When Au_Pd (site 2 of 4) in YV₂Pd₉ [P4/mmm] (1 of 18 replaced) is calculated with r2SCAN+D3(BJ)-ATM, the D(E) averaged from about 0.4 eV below to about 0.4 eV above EF is 0.633 states/eV per atom, the spin polarization around the Fermi energy is 52.28 %, the total spin magnetic moment of the cell is 5.748 μB and the largest atomic spin magnetic moment is 1.672 μB.
When neutral v_Sc (site 3 of 3) in Mg₂Sc₃GaO₈ [Cm] (28 atoms/cell) is calculated with DFT-r2SCAN, the total spin magnetic moment of the cell is 3 μB and the largest atomic spin magnetic moment is 0.670 μB.
We ran rev-vdW-DF2 on Te2PtS6 [C2/m] and found that its volume per atom is 23.3 A^3/atom.
When a neutral S vacancy (site 2 of 3) in BeLa3CrS7 [P63] (24-atom cell) is calculated with PBEsol+DMFT (remark: not the ground state), the largest paramagnetic-state d-shell local moment at long times is 3.869 μB and the maximum short-time (τ = 0) d-shell moment is 3.985 μB.